Calculated properties

## NiSi2 (nickel disilicide) in Fm-3m, off-stoichiometric, +0.2 at.% Ni
PBEsol + transition-state theory with r2SCAN vibrations results
remark: the same calculation in r2SCAN missed its lab check on diffusion in compounds; which defect holds an off-stoichiometry is unsure; leaves out a mechanism that could be faster
activation energy for net-transport (not tracer) diffusion of Ni at 300 °C: 2.11 eV
log₁₀ of the Ni diffusivity for net mass transport (not the tracer diffusivity) in cm²/s at 100 °C: -33.9
log₁₀ of the Ni diffusivity for net mass transport (not the tracer diffusivity) in cm²/s at 300 °C: -24.0
log₁₀ of the Ni diffusivity for net mass transport (not the tracer diffusivity) in cm²/s at 400 °C: -21.2

## NiAl3 in Pnma, off-stoichiometric, +0.2 at.% Al
r2SCAN + transition-state theory with r2SCAN vibrations results
remark: this method missed its lab check on diffusion in compounds; leaves out a mechanism that could be faster; a lower path may exist
Arrhenius activation energy of the a-axis net-transport diffusion coefficient (not the tracer one) of Ni at 300 °C: 2.70 eV
lg D of Ni parallel to a at 100 °C, mass-transport diffusivity rather than tracer diffusivity, D in cm² s⁻¹: -38.5
lg D of Ni parallel to a at 300 °C, mass-transport diffusivity rather than tracer diffusivity, D in cm² s⁻¹: -25.7
lg D of Ni parallel to a at 400 °C, mass-transport diffusivity rather than tracer diffusivity, D in cm² s⁻¹: -22.2
frequency factor D_0 for net Ni transport along a (not the tracer value): 0.01 cm²/s
activation volume of the non-tracer, net-transport diffusivity of Ni in the [100] direction: 0.51 atomic volumes

## NiSi (nickel monosilicide) in Pnma, off-stoichiometric, +0.2 at.% Si
RPBE + transition-state theory with r2SCAN vibrations results
remark: the same calculation in r2SCAN missed its lab check on diffusion in compounds; a lower path may exist
activation energy for net-transport (non-tracer) diffusion of Ni along the c axis at 300 °C: 2.02 eV
log10 D_Ni (cm²/s) at 100 °C, ∥ c, net transport, not tracer: -31.1
log10 D_Ni (cm²/s) at 300 °C, ∥ c, net transport, not tracer: -21.5
log10 D_Ni (cm²/s) at 400 °C, ∥ c, net transport, not tracer: -18.8

## Al3Ni2 in P-3m1, off-stoichiometric, +0.2 at.% Ni
PBEsol + transition-state theory with r2SCAN vibrations results
remark: the same calculation in r2SCAN missed its lab check on diffusion in compounds; leaves out a mechanism that could be faster; a lower path may exist
in-plane (basal) diffusion activation energy Q of Ni at 300 °C (net atomic transport, not tracer): 2.50 eV
log10 of the mass-transport (not tracer) diffusion coefficient of Ni in cm²/s at 100 °C in the basal plane: -36.5
log10 of the mass-transport (not tracer) diffusion coefficient of Ni in cm²/s at 300 °C in the basal plane: -24.8
log10 of the mass-transport (not tracer) diffusion coefficient of Ni in cm²/s at 400 °C in the basal plane: -21.5

## NiAl (nickel monoaluminide) in Pm-3m, off-stoichiometric, +0.2 at.% Ni
RPBE + transition-state theory with r2SCAN vibrations results
remark: the same calculation in r2SCAN missed its lab check on diffusion in compounds; a lower path may exist
activation energy for net-transport (not tracer) diffusion of Ni at 300 °C: 2.62 eV
log₁₀ of the Ni diffusivity for net mass transport (not the tracer diffusivity) in cm²/s at 100 °C: -38.5
log₁₀ of the Ni diffusivity for net mass transport (not the tracer diffusivity) in cm²/s at 300 °C: -26.6
log₁₀ of the Ni diffusivity for net mass transport (not the tracer diffusivity) in cm²/s at 400 °C: -23.0

## Ni2Si in Pnma, 0.2 at.% excess Si
RPBE + transition-state theory with r2SCAN vibrations results
remark: the same calculation in r2SCAN missed its lab check on diffusion in compounds; a lower path may exist
activation energy for net-transport (non-tracer) diffusion of Ni along the c axis at 300 °C: 0.99 eV
log10 D_Ni (cm²/s) at 100 °C, ∥ c, net transport, not tracer: -17.3
log10 D_Ni (cm²/s) at 300 °C, ∥ c, net transport, not tracer: -12.5
log10 D_Ni (cm²/s) at 400 °C, ∥ c, net transport, not tracer: -11.2